formula; system; functional; remark; result
Si27C18O45H54 model of porous organosilicate glass (SiCOH) with two methyls for every three silicon atoms; reaction Si-O + CH3OH → Si-OCH3 + H-O of one molecule with one Si-O bond, lowest-lying among such bonds considered; r²SCAN on r²SCAN+rVV10 geometries; "the same calculation in r2SCAN+rVV10 missed its lab check on reaction energies; the glass is a bond-switching model"; reaction energy (from the free gas and the empty glass, negative if favourable) -0.25 eV
adsorbed CH3OH splitting into adsorbed CH3 and OH on Rh(111) predosed with 1.9 (Cp) per nm²; surface cell area 1.57 nm²; rev-vdW-DF2; not checked against measurements; reaction energy (each species adsorbed separately) -0.19 eV